According to rev-vdW-DF2, galena (PbS) in Fm-3m, No. 225 (+0.8% uniaxial strain along [001]) has an electron band mass of 0.15 m_e. As measured, unstrained PbS (halite, Fm-3m) has an electron mass of 0.16 m_e.

According to GFN1-xTB (tight binding), HfSi5N8 in R-3m, No. 166 (on the lattice of GeSi5N8) (remark: doubtful) has an electron band mass of 2.91 m_e.

According to GGA-PBE, Tl2CdSnTe4 in I-42m (+1.5% uniaxial strain along [110]) (remark: doubtful) has an electron band mass of 0.18 m_e.

According to PBEsol+U, ScCu3In2O6 in C2/m, No. 12 has an electron band mass of 0.48 m_e.

At the r2SCAN meta-GGA level, Ag5PS4Cl2 in Amm2, No. 38 (+3% uniaxial strain along [001]) shows an electron band mass of 0.26 m_e.

According to GGA-PBE, Pb2ZrSnO6 in Pmm2 (+1% biaxial strain in the (001) plane, other dimensions held) has an electron band mass of 0.46 m_e.

At the RPBE level, Be2ZnCd3SSe5 in P3m1 shows an electron band mass of 0.13 m_e.

At the GGA-PBE level, Si3As4 in P-43m, No. 215 shows an electron band mass of 0.29 m_e.

At the GGA-PBEsol level, BaCaZr2O6 in P4/mmm, No. 123 shows an electron band mass of 0.49 m_e.

According to DFT-LDA, MgSiO3 in Pbcn (-2.4% biaxial strain in the (001) plane) has an electron band mass of 0.44 m_e.

According to GGA-PBE, cubic BaCl2 (+1.5% uniaxial strain along [001]) has an electron band mass of 0.41 m_e.

According to DFT-LDA, Ca2Mg4PBi3 in Cm, No. 8 has an electron band mass of 0.09 m_e.

At the WC level, Sr4As2O in I4/mmm, No. 139 shows an electron band mass of 0.25 m_e.

At the GLLB-SC level, Mo4S4SeTe3 in Cm, No. 8 (+0.8% biaxial strain in the (100) plane) (remark: doubtful: the gap is so narrow that the bands may be inverted) shows an electron band mass of 0.59 m_e.

According to GGA-PBE, Mn2PF in R-3m has an electron band mass of 0.84 m_e.

According to r²SCAN+rVV10, InAlBN3 in Cmcm has an electron band mass of 0.32 m_e.

According to GFN1-xTB (tight binding), BP in P-6m2, No. 187 (+2% biaxial strain in the (0001) plane, other dimensions held) (remark: doubtful) has an electron band mass of 0.75 m_e. In the lab, unstrained BP (zincblende, F-43m) shows an electron mass of 0.67 m_e (300 K).

At the r2SCAN meta-GGA level, BaSr2Hf3O9 in P4/mmm, No. 123 shows an electron band mass of 0.48 m_e.

At the GGA-PBEsol level, cubic perovskite AgNbO3 shows an electron band mass of 0.38 m_e.

According to GLLB-SC, rhombohedral BaTiO3 has an electron band mass of 1.20 m_e. Experimentally, BaTiO3 (phase not stated) has an electron mass of 10 m_e (smallest effective mass, slightly oxygen-deficient).

At the GLLB-SC level, CdZnSSe in P3m1, No. 156 (+1.5% biaxial strain in the (11-20) plane) shows an electron band mass of 0.14 m_e.

At the LAK level, Sr2HgB2O6 in R-3m, No. 166 shows an electron band mass of 0.39 m_e.

At the PBE+D3(BJ) level, Al4TeSe2S in P3m1, No. 156 shows an electron band mass of 0.64 m_e.

According to DFT-LDA, Zn2SnSiO6 in R3, No. 146 (+2% biaxial strain in the (11-20) plane) has an electron band mass of 0.25 m_e.